Simulation summary

compound	space group	theory	shear modulus [GPa]	Young's modulus [GPa]
K3Na8Fe(NO3)2(SO4)6·6H2O	R-3	r²SCAN+U+rVV10	16	42
LiYI4	P2/m, No. 10	DFT (r2SCAN)	5	13
LaPr3Co8P8	P4/mmm, No. 123	DFT (r2SCAN)	64	162
apatite-type Ba5Re3O15I	-	r²SCAN+rVV10	27	72
Gd5MgAl4	P4/mmm, No. 123	DFT (r2SCAN)	28	73
Cs2LiVO4	Cmc21, No. 36	DFT (r2SCAN)	12	32
Ba2Ge5Si3O18	P-6	DFT (r2SCAN)	61	157
Sr2Rh3Ga9	C2/c, No. 15	DFT (r2SCAN)	53	136
Al7C3N3	P63mc, No. 186	DFT (r2SCAN)	125	306
double perovskite Ba2NiWO6	-	DFT (r2SCAN)	76	195
Sc2Mg3Ru	P4/mmm, No. 123	DFT (r2SCAN)	37	92
AgBe2AlTe4	I-4, No. 82	r²SCAN+rVV10	27	71
CaPt	R-3m, No. 166	r²SCAN+rVV10	14	39
Ca4Bi2O	I4/mmm, No. 139	r²SCAN+rVV10	35	85
RhIn2	P4/mmm, No. 123	DFT (r2SCAN)	48	126
Al2Si2O7	C2/m, No. 12	DFT (r2SCAN)	76	201
Zn3Mn9O16	P-4m2, No. 115	r²SCAN+U	60	158
thorium brannerite (ThTi2O6)	-	r²SCAN+U	70	183
LiCu2Sn	P63/mmc, No. 194	DFT (r2SCAN)	51	127
Sc6Pt5Ga	Cmmm, No. 65	DFT (r2SCAN)	39	106
Sr2CuN2	I4/mmm	r²SCAN+rVV10	37	97
AgIn3As2S2	P-4m2, No. 115	r²SCAN+rVV10	19	53
Heusler ScCu2Ga	-	DFT (PBEsol)	46	121
CuIn31Te16S32	Cm, No. 8	r²SCAN+rVV10	12	30